formula & symmetry & system & method & remark & result & lab value \\
\hline
AlB2-type ScZn$_2$(11-20) surface & - & 10.7 Å film & TASK & - & DOS near E$_F$ (about ±0.2 eV) 0.755 states/eV per atom & - \\
Hg3ZnSe4 & I-42m & - & PET-MAD-S 1.6 (machine-learned potential) & - & softest optical mode frequency at q = 0 (negative if unstable) 22.98 cm^-1 & - \\
ZrNbW$_4$ & F-43m, #216 & neutral vacancy on the W sublattice, 24-atom cell, from the pure elements & PET-OMAD-S (machine-learned potential) & - & formation energy E$_f$ 3.43 eV & - \\
La6Sb2AsTe3 & P-1 & - & HSE06 hybrid DFT & - & DOS near E$_F$ (about ±0.4 eV) 0.341 states/eV per atom & - \\
Ca$_5$Zn$_4$Ga & P4/mmm, #123 & - & N12 & doubtful: it includes the strain energy of another functional's geometry & ΔE$_f$ -0.18 eV atom⁻¹ & - \\
ScNi$_2$Zn(110) surface & P4/mmm, #123 & 4.4 Å film & r2SCAN meta-GGA & doubtful & DOS near E$_F$ (about ±0.2 eV) 0.520 states/eV per atom & - \\
Ca$_3$Au$_2$Ga$_7$ & C2/m, #12 & Y substituting for Ca (16-fold site), 1 in 9 & GGA-PBEsol & - & DOS near E$_F$ (about ±0.4 eV) 0.355 states/eV per atom & - \\
YAgS$_2$ & P-42$_1$m, #113 & - & BEEF-vdW & - & effective mass of electrons 0.42 m0 & - \\
ordered AuBr$_{0.5}$I$_{0.5}$ & P4$_2$cm, #101 & - & optB88-vdW & - & bulk modulus B 19 GPa & - \\
FePtPdNi & R3m, #160 & - & GGA-PBEsol & - & net magnetization 1.03 Bohr magnetons per atom & - \\
Cd3Zn2S3Te2 & Cm & - & GGA-PBEsol & - & softest optical mode frequency at q = 0 (negative if unstable) 36.61 cm^-1 & - \\
ordered Ta$_{0.1}$Nb$_{0.9}$(110) surface & P4/mmm, #123 & 4.6 Å film & r2SCAN meta-GGA & - & average nearest-neighbor distance 2.694 angstrom; slab thickness between the outermost nuclei 2.288 angstrom; minimum interatomic distance 2.687 angstrom & - \\
iridium monoboride (IrB) & - & (11-20)-cut slab, about 14 Å thick, with Rh for the outermost Ir & GGA-PBEsol & - & work function 5.13 eV & - \\
Ga$_2$BiSbO$_8$ & Cmmm, #65 & neutral vacancy on the Ga sublattice, 48-atom cell & HISS & doubtful & calculated largest E$_g$ near the Fermi energy 1.224 eV & - \\
AlGaSe$_3$ & Cc, #9 & - & GGA-PBEsol & - & harmonic mean of the directional hole effective masses 0.452 m0; formation energy referenced to the I41md phases of Ga$_2$Se$_3$ and Al$_2$Se$_3$ 1.994 meV/atom & - \\
U2N3 & P-3m1 & (0001) surface, 17.0 Å film & PBEsol+SOC & - & DOS near E$_F$ (about ±0.2 eV) 1.320 states/eV per atom; maximum local spin moment 1.273 μ_B; max. abs. orbital moment on a single atom 1.298 μ_B & - \\
BaInTeO6 & P312 & neutral In interstitial, 27-atom cell, from the pure elements & optPBE-vdW & - & formation energy E$_f$ -5.80 eV & - \\
Mg$_4$SnTe$_5$ & Imm2, #44 & - & r2SCAN meta-GGA & - & average volume per atom 35.8 Å3/atom & - \\
BeHgS$_2$(110) surface & I-42d, #122 & 7.7 Å film & GGA-PBEsol & - & VBM depth below vacuum 6.18 eV & - \\
andalusite (Al$_2$SiO$_5$) & - & H substituting for O (site 4 of 4), 1 in 20 & TASK & - & calculated largest E$_g$ near the Fermi energy 3.269 eV; calculated electronic gap between occupied and empty levels 2.275 eV & undoped Al2SiO5 (andalusite, Pnnm): band gap 9.2 eV (300 K, normal-incidence specular reflectance) \\
ReCr$_2$O$_6$(100) surface & P4$_2$/mnm, #136 & 9.0 Å film & HSE06 hybrid DFT & doubtful: the cells may be in different spin or electronic states, so their differences needn't come from the stated change & electron affinity 5.96 eV & - \\
HgZn$_2$Se$_3$ & P3m1, #156 & Fe substituting for Zn (site 4 of 4), 1 in 12 & PBE0-1/3 & - & total spin moment per cell 4 μ_B; maximum local spin moment 3.600 μ_B & - \\
K$_2$Ge$_2$F$_4$ICl & Pm, #6 & - & DFT-LDA & doubtful & effective mass of electrons 0.38 m0 & - \\
V$_2$CdCl$_6$ & C2/m, #12 & Nb substituting for vanadium, 1 in 6 & r²SCAN+rVV10 & not the ground state & a 13.29 angstrom; unit-cell edge length b 3.657 angstrom; length of lattice vector c 8.627 angstrom; average distance from the impurity site to the 6 nearest atoms 2.574 angstrom; change in average atomic volume -0.045 % & - \\
Ba2GeO2Te2 & P21/m & (010) surface, 6.4 Å film & HSE03 & - & calculated energy band gap 2.66 eV & - \\
Sc$_6$O$_5$ & C2/m, #12 & neutral vacancy on the O sublattice (site 2 of 3), 33-atom cell, O-rich & r2SCAN meta-GGA & - & formation energy E$_f$ 6.31 eV & - \\
V$_2$FePt$_3$(010) surface & Cmmm, #65 & 22.6 Å film & r2SCAN meta-GGA & not the ground state; doubtful & calculated energy band gap 0.00 eV & - \\
Fe$_4$Pt$_5$Ni & P4/mmm, #123 & - & HSE06 hybrid DFT & - & DOS near E$_F$ (about ±0.4 eV) 0.415 states/eV per atom; spin polarization near the Fermi level -49.42 %; maximum local spin moment 3.530 μ_B & - \\
CaMgS$_2$(001) surface & Cmcm, #63 & 16.4 Å film & GGA-PBEsol & - & calculated energy band gap 3.02 eV & - \\
YSc$_2$Sb$_3$(100) surface & I4/mmm, #139 & 4.2 Å film & r2SCAN meta-GGA & - & average nearest-neighbor distance 2.861 angstrom; slab thickness between the outermost nuclei 2.623 angstrom; minimum interatomic distance 2.822 angstrom & - \\
Sr$_2$Cu$_4$GeP$_3$ & P-4m2, #115 & - & r²SCAN+D3(BJ)-ATM & - & DOS near E$_F$ (about ±0.4 eV) 0.286 states/eV per atom & - \\
VCoPt$_{14}$ & P4/mmm, #123 & neutral vacancy on the Pt sublattice (site 4 of 5), 32-atom cell & r2SCAN meta-GGA & - & DOS near E$_F$ (about ±0.4 eV) 1.034 states/eV per atom; spin polarization near the Fermi level -7.15 %; total spin moment per cell 5.508 μ_B; maximum local spin moment 2.300 μ_B & - \\